Calculated properties

- GaN (space group P6_3mc) doped with 6.1×10²⁰ cm⁻³ of F replacing 1.39% of the N atoms, periodic array of neutral dopants, at the undoped r2SCAN lattice, site symmetry m: DFT-r2SCAN (remark: not checked against measurements; another form is close in energy, and other methods may prefer it) mean nearest-neighbor distance of F 2.200 Å, shortest nearest-neighbor distance of F 1.911 Å, longest nearest-neighbor distance of F 2.488 Å, displacement of F from the lattice site 0.85 Å, mean nearest-neighbor distance of the replaced atom in the undoped host 1.948 Å, mean linear lattice strain if the cell were freed 0.121 %